First-principles data

According to GLLB-SC, α-quartz silicon dioxide (shear strain of +4.5% between the [0001] and [11-20] directions) has a hole effective mass (harmonic mean over directions) of 3.089 m0.

According to SCAN, fergusonite lutetium tantalate (space group #15) (biaxially strained by -0.5% in the (001) plane) has a calculated minimum direct band gap of 4.619 eV.